PBEsol predicts that ordered Sn0.4375Ge0.4375Si0.125 [#156] (biaxial ε∥ = -3%, (10-10) plane) has an atomic volume of 26.3 Å³ per atom. HSE06 predicts that BiAlSe [#36] has a density of states within about 0.2 eV of the Fermi energy of 0.154 states/eV per atom. OFR2 gives Ta4Au3Co [#164] (remark: doubtful: it includes the strain energy of another functional's geometry) a heat of formation of 0.43 eV atom⁻¹. AK13 gives C30H20 [P-1] (remark: doubtful) a CBM effective mass of 7.96 mₑ. WC predicts that TiVCrN3 [#156] (remark: not the ground state; doubtful: it includes the strain energy of another functional's geometry) has a heat of formation of -1.25 eV atom⁻¹. PBEsol predicts that Pt2SrP2 [#139] has a lowest zone-center optical phonon frequency (negative if imaginary) of -33.57 cm^-1. GFN1-xTB (tight binding) gives Mo3NbS4Se4 [#187] (remark: doubtful: it relaxed to a cell whose proportions differ from the given one's by over 8%) a density of states within about 0.4 eV of the Fermi energy of 0.383 states/eV per atom. sX-LDA gives cadmium diarsenide [#98] a calculated Eg (direct) of 1.151 eV and a 50th-percentile optical transition energy of 3.311 eV. PBEsol gives Rb4ZnCdGeSn [#8] (in the unit cell of Rb4ZnCdPbSn) (remark: doubtful: the gap is so narrow that the bands may be inverted) a direction-averaged hole mass mh (harmonic mean) of 0.929 mₑ. r2SCAN gives Mn4KAs3 [#123] a magnetization M of 2.18 Bohr magnetons per atom. LAK gives CdPb2SSe2 [#107] (biaxial ε∥ = +1.6%, (001) plane) a calculated Eg (direct) of 1.557 eV. LDA predicts that Hg6S4SeTe [#156] (remark: doubtful: it includes the strain energy of another functional's geometry) has a heat of formation of -0.21 eV atom⁻¹.